Calculated properties

phenacite-type germanium nitride by DFT (r2SCAN) => ΔHf -0.16 eV atom⁻¹ [lab value: Ge3N4 (phase not stated): formation enthalpy -15.7 kcal/mol (298 K)]
delta-AuSn (P63/mmc) by B3LYP => ΔHf -0.09 eV atom⁻¹ [lab value: formation enthalpy -30.5 kJ/mol (hexagonal, 298 K)]
palmierite-type strontium phosphate by optB86b-vdW => ΔHf -3.08 eV atom⁻¹ [lab value: formation enthalpy -980 kcal/mol (298 K)]
SnGeS3 (#14) by DFT (PBE) => ΔHf -0.40 eV atom⁻¹
CrP4 (chromium tetraphosphide) (#15) by LAK => ΔHf -0.24 eV atom⁻¹
BN (F-43m) by vdW-DF2 => ΔHf -1.12 eV atom⁻¹ [lab value: formation enthalpy -266.1 kJ/mol (cubic (c-BN), 298 K)]
lead copper oxide (PbCu2O2) (#15) by hybrid DFT (HSE06) => ΔHf -0.72 eV atom⁻¹
FeSi-type osmium monosilicide by HSE06, corrected for spin-orbit coupling => ΔHf -0.48 eV atom⁻¹ [lab value: formation enthalpy -65.2 kJ/mol (298 K)]
CuH (P63mc) by revPBE+D3 => ΔHf 0.17 eV atom⁻¹ [lab value: formation enthalpy 5.1 kcal/mol (298 K)]
K2B4O7 (P-1) by hybrid DFT (HSE06) => ΔHf -2.49 eV atom⁻¹ [lab value: K2B4O7 (phase not stated): formation enthalpy -3326.3 kJ/mol (298 K)]
WAl4 (Cm) by vdW-DF-cx => ΔHf -0.14 eV atom⁻¹
BaB6 (barium hexaboride) (#221) by HSE06+D3 => ΔHf -0.52 eV atom⁻¹ [lab value: formation enthalpy -79.6 kcal/mol (298 K)]
Li2Mo2O5(SeO3)2 (#31) by r2SCAN0 => ΔHf -1.67 eV atom⁻¹
Mn4Nb2O9 (P-3c1) by PBE+D3 (remark: D3 may have made this false) => ΔHf -2.06 eV atom⁻¹
barium tin sulfide (BaSnS2) (#14) by r2SCAN+rVV10, corrected for spin-orbit coupling => ΔHf -1.53 eV atom⁻¹
NaBa4Sb3O12 (#229) by HSE06+D3 => ΔHf -2.33 eV atom⁻¹